Pca2₁ Hf0.5Zr0.5O2 with Y on 9.38% and V on 9.38% of the cation sites, unstressed, one Hf13Zr13Y3V3O64 special quasi-random structure, single-domain, long axis labelled 1, positive 3 along the polarization relative to the fluorite parent phase | DFT (PBEsol) (remark: not checked against measurements; the polar phase is strongly distorted) | piezoelectric coefficient e31: -3.55 C/m2 | piezoelectric coefficient e32: -2.87 C/m2 | piezoelectric coefficient e15: -0.98 C/m2 | piezoelectric coefficient e24: 0.82 C/m2
Ca and Ti co-doped wurtzite Al0.67Sc0.33N (8.33% and 8.33% of cation sites, respectively), 0 GPa, Al24Sc16Ti4Ca4N48 quasirandom supercell, single configuration, one polar domain | DFT (PBEsol) (remark: not checked against measurements) | piezoelectric coefficient e31: -0.72 C/m2 | piezoelectric coefficient e15: -0.19 C/m2 | e31,eff of a substrate-clamped thin film: -4.03 C/m2